* amorphous In-Ga-Zn oxide (In:Ga:Zn = 3:2:1), O atom (bonded to 2 In and 1 Ga; 2.62 Å from the defect) at interstitial H (charge -1; as H on metal; nearest metals In at 1.9 Å, In at 1.9 Å, Zn at 2.3 Å, In at 2.7 Å and Ga at 3.3 Å): r2SCAN meta-GGA (remark: such values missed their lab check; a learned potential made the glass; usually not the lowest form at this charge) ¹⁷O C_Q 4.28 MHz, quadrupolar asymmetry 0.88